Mo2CrSe2S4 (R3m) / r2SCAN+rVV10 / vibrational Helmholtz energy A_vib at 50 K 48 meV/atom / vibrational Helmholtz energy A_vib at 100 K 46 meV/atom / vibrational Helmholtz energy A_vib at 200 K 35 meV/atom / vibrational Helmholtz energy A_vib at 298 K 14 meV/atom / vibrational Helmholtz energy A_vib at 600 K -88 meV/atom / vibrational Helmholtz energy A_vib at 1000 K -282 meV/atom
Ca2BiScO6 (P21/c) / r²SCAN / vibrational Helmholtz energy A_vib at 50 K 59 meV/atom / vibrational Helmholtz energy A_vib at 100 K 58 meV/atom / vibrational Helmholtz energy A_vib at 200 K 48 meV/atom / vibrational Helmholtz energy A_vib at 298 K 31 meV/atom / vibrational Helmholtz energy A_vib at 600 K -60 meV/atom / vibrational Helmholtz energy A_vib at 1000 K -237 meV/atom
YO2 (yttrium oxide) (P-1) / r²SCAN / vibrational Helmholtz energy A_vib at 50 K 61 meV/atom / vibrational Helmholtz energy A_vib at 100 K 59 meV/atom / vibrational Helmholtz energy A_vib at 200 K 49 meV/atom / vibrational Helmholtz energy A_vib at 298 K 32 meV/atom / vibrational Helmholtz energy A_vib at 600 K -61 meV/atom / vibrational Helmholtz energy A_vib at 1000 K -239 meV/atom
Ni2CuTeO6 (P1) / r2SCAN+U / vibrational Helmholtz energy A_vib at 50 K 67 meV/atom / vibrational Helmholtz energy A_vib at 100 K 66 meV/atom / vibrational Helmholtz energy A_vib at 200 K 59 meV/atom / vibrational Helmholtz energy A_vib at 298 K 44 meV/atom / vibrational Helmholtz energy A_vib at 600 K -38 meV/atom / vibrational Helmholtz energy A_vib at 1000 K -202 meV/atom
RbAu3Se2 (rubidium gold selenide) (P-3m1) / r2SCAN+rVV10 / vibrational Helmholtz energy A_vib at 50 K 15 meV/atom / vibrational Helmholtz energy A_vib at 100 K 4 meV/atom / vibrational Helmholtz energy A_vib at 200 K -32 meV/atom / vibrational Helmholtz energy A_vib at 298 K -80 meV/atom / vibrational Helmholtz energy A_vib at 600 K -270 meV/atom / vibrational Helmholtz energy A_vib at 1000 K -583 meV/atom
AgVO3 (P21/m) / r²SCAN / vibrational Helmholtz energy A_vib at 50 K 63 meV/atom / vibrational Helmholtz energy A_vib at 100 K 60 meV/atom / vibrational Helmholtz energy A_vib at 200 K 46 meV/atom / vibrational Helmholtz energy A_vib at 298 K 24 meV/atom / vibrational Helmholtz energy A_vib at 600 K -80 meV/atom / vibrational Helmholtz energy A_vib at 1000 K -272 meV/atom
CaCd2As2 (calcium cadmium arsenide) (P-3m1) / r²SCAN / vibrational Helmholtz energy A_vib at 50 K 22 meV/atom / vibrational Helmholtz energy A_vib at 100 K 17 meV/atom / vibrational Helmholtz energy A_vib at 200 K -8 meV/atom / vibrational Helmholtz energy A_vib at 298 K -45 meV/atom / vibrational Helmholtz energy A_vib at 600 K -201 meV/atom / vibrational Helmholtz energy A_vib at 1000 K -467 meV/atom
BaCuF5 (Immm) / r²SCAN / vibrational Helmholtz energy A_vib at 50 K 47 meV/atom / vibrational Helmholtz energy A_vib at 100 K 44 meV/atom / vibrational Helmholtz energy A_vib at 200 K 28 meV/atom / vibrational Helmholtz energy A_vib at 298 K 3 meV/atom / vibrational Helmholtz energy A_vib at 600 K -112 meV/atom / vibrational Helmholtz energy A_vib at 1000 K -323 meV/atom
magnesium dinitrate (Mg(NO3)2) (Pa-3) / r²SCAN / vibrational Helmholtz energy A_vib at 50 K 108 meV/atom / vibrational Helmholtz energy A_vib at 100 K 106 meV/atom / vibrational Helmholtz energy A_vib at 200 K 97 meV/atom / vibrational Helmholtz energy A_vib at 298 K 82 meV/atom / vibrational Helmholtz energy A_vib at 600 K 6 meV/atom / vibrational Helmholtz energy A_vib at 1000 K -142 meV/atom
GeTeSe (P1) / r2SCAN+rVV10 / vibrational Helmholtz energy A_vib at 50 K 24 meV/atom / vibrational Helmholtz energy A_vib at 100 K 17 meV/atom / vibrational Helmholtz energy A_vib at 200 K -10 meV/atom / vibrational Helmholtz energy A_vib at 298 K -48 meV/atom / vibrational Helmholtz energy A_vib at 600 K -209 meV/atom / vibrational Helmholtz energy A_vib at 1000 K -481 meV/atom
Pb2K2Ge2O7 (P-3) / r²SCAN / vibrational Helmholtz energy A_vib at 50 K 55 meV/atom / vibrational Helmholtz energy A_vib at 100 K 51 meV/atom / vibrational Helmholtz energy A_vib at 200 K 34 meV/atom / vibrational Helmholtz energy A_vib at 298 K 9 meV/atom / vibrational Helmholtz energy A_vib at 600 K -107 meV/atom / vibrational Helmholtz energy A_vib at 1000 K -316 meV/atom
Cr3RhN (chromium rhodium nitride) (Pm-3m) / r²SCAN / vibrational Helmholtz energy A_vib at 50 K 51 meV/atom / vibrational Helmholtz energy A_vib at 100 K 49 meV/atom / vibrational Helmholtz energy A_vib at 200 K 36 meV/atom / vibrational Helmholtz energy A_vib at 298 K 13 meV/atom / vibrational Helmholtz energy A_vib at 600 K -94 meV/atom / vibrational Helmholtz energy A_vib at 1000 K -294 meV/atom